Simulation summary

With HSE06+D3(BJ), we obtain for TaPt2S2Se4 in Cm a density of states within about 0.2 eV of the Fermi level of 0.356 states/eV per atom.
Calculations on a (110) film of TiRuRhZn (about 8 Å thick, with Pd for the outermost Rh) with r²SCAN (remark: doubtful) yield a density of states within about 0.2 eV of the Fermi level of 0.546 states/eV per atom.
Calculations on the (100) facet of GaAlAs<sub>2</sub> in Imm2 (t<sub>film</sub> = 3.7 Å) with r²SCAN (remark: doubtful) yield a density of states within about 0.2 eV of the Fermi level of 0.347 states/eV per atom.
With LDA, we obtain for the (101) facet of ScHfAg<sub>4</sub> in P4/mmm (t<sub>film</sub> = 13.0 Å) a density of states within about 0.2 eV of the Fermi level of 0.839 states/eV per atom.